Computed values

[DFT-r2SCAN] epsilon-FeSi [P213], Ni substituting for Si, 1 in 16: lattice parameter a = 4.453 Å, avg. dopant–NN distance (13 neighbors) = 2.545 Å
[r2SCAN+D3(BJ)] trigonal Ta2WMoSe8 [P3m1], P atom occupying a Se lattice site (site 1 of 8), 1 in 24: lattice parameter a = 3.374 Å, c-axis lattice parameter = 25.88 Å, avg. dopant–NN distance (3 neighbors) = 2.430 Å, volumetric strain based on volume per atom = -0.166 %
[DFT-r2SCAN] ScSe [P63/mmc], I substituting for Se (site 1 of 2), 1 in 16: lattice parameter a = 3.844 Å, c-axis lattice parameter = 13.00 Å, avg. dopant–NN distance (6 neighbors) = 2.964 Å, volumetric strain based on volume per atom = 2.063 %
[DFT-r2SCAN] trigonal In4GaAlP6 [P3m1], As atom occupying a P lattice site (site 4 of 6), 1 in 18: lattice parameter a = 4.078 Å, c-axis lattice parameter = 20.02 Å, avg. dopant–NN distance (4 neighbors) = 2.501 Å, volumetric strain based on volume per atom = 0.576 %
[DFT-r2SCAN] tetragonal MgSc4Zr [P4/mmm]: lattice parameter a = 3.245 Å, c-axis lattice parameter = 13.73 Å
[DFT-r2SCAN] monoclinic Cd3SeTe2 [Cm]: lattice parameter a = 15.04 Å, cell length b = 4.546 Å, c-axis lattice parameter = 12.78 Å
[DFT-r2SCAN] CrB-type tantalum monoboride, Hf atom occupying a Ta lattice site, 1 in 14: lattice parameter a = 3.285 Å, cell length b = 8.721 Å, c-axis lattice parameter = 3.160 Å, avg. dopant–NN distance (7 neighbors) = 2.453 Å, volumetric strain based on volume per atom = 0.809 %
[DFT-r2SCAN] orthorhombic LaRhIn2 [Cmcm], Ru atom occupying a Rh lattice site, 1 in 8: lattice parameter a = 4.607 Å, cell length b = 10.14 Å, c-axis lattice parameter = 7.954 Å, avg. dopant–NN distance (7 neighbors) = 2.794 Å, volumetric strain based on volume per atom = -0.009 %
[DFT-PBEsol] Mn2Co5Ni [Cmmm], Fe substituting for Mn, 1 in 8: lattice parameter a = 6.850 Å, cell length b = 6.919 Å, c-axis lattice parameter = 3.450 Å, avg. dopant–NN distance (12 neighbors) = 2.440 Å, volumetric strain based on volume per atom = -0.145 %
[DFT-PBEsol] orthorhombic Y2IrNi3Ga4 [C222]: lattice parameter a = 5.644 Å, cell length b = 5.659 Å, c-axis lattice parameter = 10.06 Å
[DFT-r2SCAN] PtPdSi [P4/nmm], In substituting for Si, 1 in 8: lattice parameter a = 3.816 Å, c-axis lattice parameter = 6.342 Å, avg. dopant–NN distance (9 neighbors) = 2.779 Å, volumetric strain based on volume per atom = 2.253 %
[DFT-r2SCAN] tetragonal PbVO3, N atom occupying an O lattice site (1-fold site), 4.17% N: lattice parameter a = 3.781 Å, c-axis lattice parameter = 4.742 Å, ⟨dNN⟩ at the dopant site = 1.625 Å, volumetric strain based on volume per atom = -0.830 %
[rVV10] monoclinic gallium diiodide [C2/m], Ge atom occupying a Ga lattice site, 1 in 8: lattice parameter a = 10.64 Å, cell length b = 8.504 Å, c-axis lattice parameter = 5.490 Å, avg. dopant–NN distance (4 neighbors) = 2.752 Å, volumetric strain based on volume per atom = 0.585 %
[DFT-r2SCAN] monoclinic CdHg2SSe2 [Cm]: lattice parameter a = 7.442 Å, cell length b = 12.90 Å, c-axis lattice parameter = 7.026 Å
[DFT-r2SCAN] CsBaIrH6 [F-43m], Ni substituting for Ir, 1 in 8: lattice parameter a = 8.358 Å, avg. dopant–NN distance (6 neighbors) = 1.558 Å, volumetric strain based on volume per atom = -0.707 %
[DFT-PBEsol] fluorite-type uranium dinitride: lattice parameter a = 5.225 Å [measured: a = 5.32 Å (cF12)]